DFT results

* BaSc₂Te₄O₁₂ (space group P1̄), -1.2% uniaxial strain along [100]: mBEEF median of the energy distribution of optical transitions 7.756 eV
* Ca2SnGeO6 (space group I4/m): r²SCAN me* 0.34 m₀
* BaFePtP₂ (space group F222), -3% uniaxial strain along [110]: r²SCAN total magnetic moment per atom 0.00 μ_B/atom
* In₂Ga₃Al₂P₇ (space group R3m): PET-OMat-S (machine-learned potential) volume 22.4 Å3/atom
* SrAl₂PtO₆ (space group R3̄): r²SCAN threshold energy for strong absorption (10 per micrometer) 4.526 eV, optical reflectivity at a wavelength of 589 nm 11.75 %, index of refraction n for 589 nm light 2.043, imaginary refractive index (589 nm) 0.000, index of refraction n for 193 nm light 1.154, imaginary refractive index (193 nm) 1.594
* fluorite americium dioxide, +1.5% biaxial strain in the (001) plane: PBEsol+SOC maximum local spin moment 4.863 μ_B, maximum absolute local orbital moment 1.652 μ_B
* Cs₅AuO₂Se (space group P4/mmm): LDA enthalpy of formation -1.17 eV/atom
* Cd₂Hg₃S₃Se₂ (space group R3̄m): MS2 (remark: doubtful: it includes the strain energy of another functional's geometry) enthalpy of formation -0.18 eV/atom
* Nb6Cr2Sn (space group Imm2), +3% biaxial strain in the (001) plane, other dimensions held: PBEsol density of electronic states g(E) within roughly 0.2 eV on either side of the Fermi level 1.087 states/eV per atom, strain energy 33.20 meV/atom, average of the two in-plane principal stresses (tension taken as positive) 10.41 GPa
* YLuCr₂O₈ (space group I4̄m2), no spin: SCAN density of electronic states g(E) within roughly 0.4 eV on either side of the Fermi level 0.792 states/eV per atom
* CuAuAl₂Se₄ (space group I4̄), at 2 GPa: LMBJ computed band gap 1.50 eV
* C₄H₆AuF₆N₂P (space group Pa3̄), +2% uniaxial strain along [110], other dimensions held: HISS+SOC (remark: doubtful: the cells may differ in a second way, such as a distortion that only some of them made, so their differences needn't come from the stated change) computed minimum vertical band gap 6.097 eV